Calculated properties

Compound  Space group  Case  Method  Remark  Result
NbAu4  R-3m  -  r2SCAN-L  -  density of states N(E) averaged over approximately E_F ± 0.2 eV 0.494 states/eV per atom
TaZnGa2  P4/mmm  -  MACE-MPA-0 (machine-learned potential)  -  single-crystal elastic constant C44 60.48 GPa; isotropic Poisson ratio (VRH) 0.333; aggregate compressional wave velocity V_P 4.666 km/s; shear sound speed (polycrystalline) 2.333 km/s; elastic-constant Debye temperature T_D 310.6 K
MnTaSe3  P21/m  at p = 1 GPa  DFT (LDA)  -  magnetic moment per atom 0.0 Bohr magnetons per atom
Ta3C2  Cmcm  -  hybrid DFT (HSE06)  -  theoretical energy band gap 0.0 eV
CuSiS2Se  C2/m  (001) in-plane biaxial strain of +2.4%  r2SCAN+rVV10  -  longest Se–X distance (X = first-shell neighbor) 2.437 angstrom
BN  F-43m  +1.2% [110]/[001] shear strain  DFT (r2SCAN)  -  median energy of optical transitions 13.06 eV; ΔE vs. the undeformed cell 1.237 meV per atom; shear stress 5.593 GPa
changchengite (IrBiS)  -  -  DFT-PBEsol  -  m_e* 0.37 mₑ
Hf4Te3SeH4I4  R3m  -  hybrid DFT (HSE06)  -  theoretical energy band gap 2.1 eV
Ba4Sn2SO7  C2/m  -  mBEEF  doubtful: it includes the strain energy of another functional's geometry  formation energy per atom -2.4 eV per atom
HfSSe  P63mc  -  rev-vdW-DF2  doubtful: the gap is so narrow that the bands may be crossed or inverted  theoretical smallest valence-to-conduction band gap at the same k-point 0.841 eV
CoOF  P41212  AFM ↑↑↓↓  hybrid DFT (HSE06)  -  largest atomic spin magnetic moment 1.758 μ_B; relative energy vs. the run started with all spins parallel -18.93 meV per Co atom
LaCo2Ga  P63/mmc  lattice parameters set to LaPd2Ga values  DFT (r2SCAN)  -  magnetic moment per atom 0.7 Bohr magnetons per atom
Co3Ni2Cu2  C2/m  -  hybrid DFT (HSE06)  -  density of states N(E) averaged over approximately E_F ± 0.2 eV 0.254 states/eV per atom; spin polarization P close to the Fermi level -24.43 %; largest atomic spin magnetic moment 2.060 μ_B
Pt2Au3  R-3m  at p = 8 GPa  PET-MAD-S 1.6 (machine-learned potential)  -  atomic volume 16 Å3/atom
BeCdSnPbP4  I-4  -  DFT (r2SCAN)  doubtful: the gap is so narrow that the bands may be inverted  harmonic mean of the directional hole effective masses 0.131 mₑ
Au5In  P4/mmm  -  DFT-PBEsol  -  atomic volume 18 Å3/atom
MoReS4  P21/m  -  r2SCAN+D3(BJ)  -  cell parameter a 5.687 angstrom; unit cell dimension b 3.163 angstrom; length of lattice vector c 12.19 angstrom; volumetric mass density 6.256 g/cc; mean nearest-neighbour distance 2.382 angstrom; ∠(a, c) of the conventional cell 96.60 degrees
RbCuSi2  P42/mmc  -  AM05  -  atomic volume 43 Å3/atom
PtIr3Ge2  P-6m2  -  DFT (r2SCAN)  -  atomic volume 15 Å3/atom
LaCo3CuC  P6/mmm  -  DFT (r2SCAN)  -  atomic volume 13 Å3/atom
CH6N3O4Re  P-1  -  rVV10  -  median energy of optical transitions 7.307 eV
AuCuZn2  Pmmn  -2.4% biaxial strain in the (001) plane  DFT (r2SCAN)  -  cell parameter a 4.300 angstrom; unit cell dimension b 5.442 angstrom; length of lattice vector c 4.772 angstrom; volumetric mass density 11.64 g/cc; mean nearest-neighbour distance 2.634 angstrom; minimum distance from Zn to its nearest neighbors 2.620 angstrom
Fe2Co5Ni  I4/mmm  ε_[001] = -1%, uniaxial  PBEsol+DMFT  -  largest local d moment surviving at long times in the paramagnet 1.898 μ_B; largest instantaneous d-shell magnetic moment 2.411 μ_B
Mo2TiSiC4  P3m1  -  DFT (r2SCAN)  -  volumetric mass density 5.376 g/cc; mean nearest-neighbour distance 1.949 angstrom; cell parameter a 3.210 angstrom; length of lattice vector c 10.93 angstrom; ⟨d⟩ from the Mo site to its 4 NNs 2.024 angstrom